Calculated properties

wurtzite ZnO co-doped with Li (8.33% of cation sites) and In (8.33% of cation sites), stress-free, one quasi-random Zn40Li4In4O48 cell by r²SCAN+rVV10 (remark: the same calculation in HSE06 missed its lab check) → calculated VBM–CBM gap (counting any defect levels) 0.91 eV
bare Ru(0001), reaction [C5H6O2]H* + Hf(NMe2)4 → [C5H6O2]Hf(NMe2)3* + HNMe2 (Hf(NMe2)4 = tetrakis(dimethylamido)hafnium) at a full inhibitor layer of acetylacetone (enol) (bound by Hacac → C5H7O2* + ½ H2; 2.5 per nm²), less one molecule per cell,, 1.57 nm² cell by r²SCAN+rVV10 (remark: not checked against measurements) → energy change of reaction from isolated reactants to adsorbed products -1.71 eV
amorphous-phase InGaZnO₄, O atom (bonded to 2 In and 1 Ga; to 3 In and 1 Ga without the defect; 1.97 Å from the defect) at interstitial H (charge -1; as a hydroxyl; nearest metals Zn at 2.4 Å, In at 2.6 Å, In at 2.6 Å, Zn at 2.8 Å and In at 3.2 Å) by HSE06 on r²SCAN geometries (remark: such values missed their lab check; a learned potential made the glass; it may ionize in a larger cell; metals trap two of the electrons, and in HSE06 such forms are almost never as stable as charge +1; includes a lasting rearrangement of the glass) → ¹⁷O C_Q 3.26 MHz
H₂SO₄-promoted Si–N hydrolysis of the silicon nitride model cluster Si(OH)₃-N(SiH₃)₂ in water, 3 further explicit waters, etchant at 1 mol/L, its parts already together, associative path by B3LYP-D4/C-PCM (remark: this method missed its lab check; ωB97M-V's Si-N barriers are far below those from measured etch rates) → G(top) − G(bottom) at 25 °C for the two points that set the ωB97M-V barrier 49.5 kJ/mol
OH-terminated amorphous HfO₂ (6.7 OH nm⁻²), reaction O-H* + HfCl4 → O-HfCl3* + HCl at a full inhibitor layer of ethanethiol (bound by EtSH + OH* → C2H5S* + H2O; 3.3 per nm²), less one molecule per cell,, 1.19 nm² cell, gas at 10 Pa by transition-state theory on r²SCAN+rVV10 (remark: not checked against measurements; one patch of a glass that a learned potential made; with estimated vibrations) → log10(net TOF / s⁻¹) at 150 °C, without competing reactions -6.0, log10(net TOF / s⁻¹) at 250 °C, without competing reactions -2.4, log10(net TOF / s⁻¹) at 350 °C, without competing reactions 0.1
β-Ga2O3 (C2/m), C on O's site, threefold (two tetrahedral Ga neighbors) O site, charge +4, C relaxed off the site, like an interstitial beside a vacancy, no free-carrier scattering, 1e20 defects/cm³, averaged over directions by r²SCAN + T-matrix and Boltzmann transport (remark: this method missed its lab check on dopants that give free carriers; the defect's scattering is probably a little low; rough, as a distortion around the defect is nearly unstable) → thermal conductivity (lattice part, 200 K) 12.8 W/(m·K), thermal conductivity (lattice part, 400 K) 7.86 W/(m·K), thermal conductivity (lattice part, 600 K) 5.89 W/(m·K)
amorphous TiO2 with 4.1 OH per nm², reaction C4H12NOSi* + H2 → C4H13NOSi + H* at a full inhibitor layer of bis(dimethylamino)dimethylsilane (bound by SiMe2(NMe2)2 + H* → SiC4H12N* + C2H7N; 2.0 per nm²), 1.46 nm² cell, gas at 10 Pa by transition-state theory on HSE06-D3(BJ)//r²SCAN+rVV10 (remark: r2SCAN+rVV10 missed its lab check on layers' densities and losses; one patch of a glass that a learned potential made) → activation energy of the reaction from the adsorbed state, from the local Arrhenius slope at 250 °C 1.71 eV, common logarithm of the forward reaction rate coefficient (per second, from the adsorbed state) at 250 °C -5.0, log10 of the back-reaction rate constant in s⁻¹ at 250 °C 11.0, activation energy from the local Arrhenius slope for gaseous product desorption at 250 °C 0.98 eV, log10[k_des(product) (s⁻¹)] at 250 °C 9.3, log10 of the fraction of impinging molecules that react at 250 °C -20.4
amorphous SiOₓ with x = 1.5 (modelled as Si44O66), reaction Si-O + H2O → Si-OH + H-O of one molecule with one Si-O bond, at one 1.63 Å bond picked for a low product, with the attacked Si bonded to 4 O, and the leaving O to 2 Si at an angle of 153° to the bond, with the molecule beside it, before it reacts by r²SCAN+rVV10 (remark: the glass is a bond-switching model) → d(Si–O) between the attacked and leaving atoms 1.62 Å, Si···O separation of the attacked centre and the guest molecule's O 3.35 Å, distance between the attacking molecule's oxygen and the transferring hydrogen 0.97 Å, interatomic distance between the departing O and the migrating H 2.70 Å
Ga atom dissolved interstitially in amorphous Si₄O₅N₂, charge 0, mean over cells by DD-PBE0 on r²SCAN geometries (remark: not checked against measurements; a learned potential made the glass; charge or spin leaves the guest in some cells; a lower path may be missing) → Em (10 Å, from lowest-energy site) 3.31 eV
Si(111) with a monolayer of H (one on each outermost Si atom), etch step (*Si)SiH2Cl → *SiCl + SiH2(g) (SiH2 leaving), 1.15 nm² cell by rev-vdW-DF2//r²SCAN+rVV10 (remark: r2SCAN+rVV10 missed its lab check on barriers; a lower path may exist; the products lie above the transition state; the saddle covers only part of the step; the saddle may be that of another motion) → reaction barrier 2.16 eV, overall barrier height (greatest energy of any state above any preceding one, desorption steps included) 2.71 eV
4H-SiC (P63mc) at a substitutional B doping level of 3.8×10²⁰/cm³ (0.781% of Si lattice sites), periodic array of neutral dopants, site beside 4 C (hexagonal), at the undoped r2SCAN lattice, site symmetry 3m, no spin-orbit coupling by LAK on r²SCAN geometries (remark: not checked against measurements; another form is close in energy, and other methods may prefer it) → doped-to-undoped band velocity ratio at the Fermi surface, corrected for supercell band folding 1.02, spectral weight of the unfolded band at the Fermi surface 72 %, relative B weight in the band's Fermi-surface states 1.4 %, wavefunction weight of the undoped band on the replaced atom at kF 0.2 %
5-atom Ru cluster on the bare TiC(100) surface, lowest form found, unreacted with the surface by r²SCAN+rVV10 (remark: this method missed its lab check) → energy gain per atom on clustering of isolated adatoms (positive if clustering is favourable) 0.90 eV, energy required to detach a single atom from the cluster onto the bare surface as an isolated adatom 0.66 eV, E_form per atom (vs. bulk metal) 1.47 eV, per-atom atomization energy of the supported cluster, to free atoms and the bare surface 5.20 eV
clean C54-TiSi₂(001), C atom (bonded to O and Co, and to 2 Si and Ti of the surface) of intact adsorbed CoCp(CO)2, coverage 0.64 per nm² by PBEsol ΔSCF on r²SCAN+rVV10 geometries (remark: not checked against measurements; the thin slab distorts; the surface is metastable, as it has a lower form; at best metastable, as a reacted form is lower; a bond of the surface opens) → C 1s binding energy plus the adsorbate-free surface's work function, minus the 1s binding energy of C bonded to O and Co in gas-phase CoCp(CO)2 -4.53 eV
first intermediate in the aqueous cleavage of the Ti-O bond of Ti(OH)3-OTi(OH)3 (a cluster model of TiO2) by HF2⁻ with NH4⁺, 3 further explicit waters, etchant at 1 mol/L, its parts already together, a path on which the metal first binds the new group; at this point: with the bond whole and a new group other than water on the metal by B3LYP-D4/C-PCM → interatomic distance r(Ti-O) for the bond to the departing group 1.819 Å, Ti-F bond length (entering group) 1.845 Å, ∠(new bond, bond to LG) 132 °
gaseous Mo(NH2)2, name: diamidomolybdenum by ωB97M-V//ωB97X-D3(BJ) → cation energy change on optimisation from the neutral molecule's geometry -0.38 eV, energy change of the anion on relaxation from the neutral geometry -0.05 eV
the gas-phase reaction MoCl(OiPr)4 → MoCl(OiPr)3 + OiPr by PBE0-D3(BJ) (remark: not checked against measurements) → bond dissociation enthalpy (BDE) at 298 K 269.3 kJ/mol, reaction entropy at 298 K and 1 bar 199 J/(mol K)
the gas-phase dissociative electron attachment e⁻ + Ta(NtBu)(NMe2) → Ta(NtBu) + NMe2⁻ by ωB97M-V//ωB97X-D3(BJ) (remark: not checked against measurements) → 0 K thermochemical limit for the reaction 3.20 eV
cubic BAs (F-43m), interstitial Ti by r²SCAN with HSE06 band edges (remark: a lower state may be missing; a charge may not be stable; such peaks were too low in GaN) → emission peak energy for radiative electron capture in charge state +2 1.46 eV
C on Si's site near the interface of nitrided SiO2 on 4H-SiC(11-20), 3.7 Å into the 4H-SiC from interface 2, at a site bonded to 4 C by HSE06 (remark: one site in one model) → total spin magnetization in charge state 0 0.00 μB, shortest bond length of the C atom, to C, charge state 0 1.654 Å, net atomic charge on the C atom from IAO population analysis, charge state 0 0.09 e
Nb single atom on defective free-standing 1H-WS₂ monolayer with a four-atom vacancy (1 W + 3 neighbouring S) cut from the upper side by HSE06+rVV10 on r²SCAN+rVV10 geometries (remark: the same calculation in r2SCAN+rVV10 missed its lab check) → maximum binding energy over all sites, relative to the free atom (positive = bound) 9.05 eV, transition-state energy relative to the isolated atom, for passage through the sheet -8.25 eV, energy at the global minimum site vs. adatom on the pristine sheet -6.94 eV, ETS for penetration vs. adatom on the pristine sheet -6.15 eV
solute Si(OH)₃-OTi(OH)₃ in liquid H2O, before any attack on the bond shown by the dash by B3LYP-D4/C-PCM → interatomic distance r(Si-O) for the bond to the departing group 1.634 Å
lone Ta ad-atom on Cu(100) by PBEsol (remark: the same calculation in r2SCAN+rVV10 missed its lab check on metal adatoms; functionals disagree on its spin) → energy of adsorption from the free atom (negative for stable adsorption) -5.259 eV
surface decomposition of CH₃CHCH₂* to CH₃CHCH* + H* on the Si termination of NiSi₂(111) by harmonic transition-state theory on rev-vdW-DF2 (remark: this method missed its lab check on barriers) → log10 of the forward rate constant in s⁻¹ at 200 °C 0.4, log10 of the forward rate constant in s⁻¹ at 300 °C 2.6, log10 of the forward rate constant in s⁻¹ at 400 °C 4.2, log10 kb (s⁻¹ per site, unit coverages) at 300 °C 3.0, log₁₀ of the surface reaction probability per collision from the gas phase at 300 °C -6.4
Mo (Im-3m), interstitial C by PBEsol + defect scattering theory → dilute-limit defect resistivity per at.% 5.17 μΩ cm per at.%